DFT results

GGA-PBEsol run on Au1 Ga4 Pt3 Sr2 [P-4m2], -1% biaxial strain in the (001) plane finished: cell volume per atom = 19.9 Å^3/atom